Computed values

r2SCAN meta-GGA gives Nb2Ni3Ge [P63/mmc] an absorption of a small sphere in water (400 to 700 nm) of 12 μm²/μm³ and an absorption of a small sphere in water (700 to 1350 nm) of 3.7 μm²/μm³.

r2SCAN meta-GGA gives Hf₄Zr₄In₃ [Immm, no. 71] an absorption of a small sphere in water (400 to 700 nm) of 14 μm²/μm³ and an absorption of a small sphere in water (700 to 1350 nm) of 4.7 μm²/μm³.